formula & symmetry & method & volume [Å³ per atom] \\
\hline
In8RhY2 & P4/mmm, tetragonal & r²SCAN & 23 \\
Sn4As3Se & C2/m, monoclinic & r2SCAN+rVV10 & 24 \\
CdAgCl6 & P-1, triclinic & r2SCAN+rVV10 & 27 \\
SnPd3Ca & Cmcm, orthorhombic & r²SCAN & 19 \\
Fe4BaSb2O12 & I4/m, tetragonal & r2SCAN+U & 13 \\
Zn2Mg2SrGe2 & R-3m, rhombohedral & r²SCAN & 21 \\
Zn11Ca3 & Immm, orthorhombic & r²SCAN & 18 \\
TaKBr3Cl3 & R3m, rhombohedral & r2SCAN+rVV10 & 32 \\